Computed values

Au3AgBi2In2 [Pmmm, orthorhombic]; HISS (remark: doubtful: the cell and its end members may not have kept one structure); energy of mixing ΔE_mix (reference states: Au3Ag3In2 and Au3Bi3In2, both in space group Pmmm) 43.24 meV/atom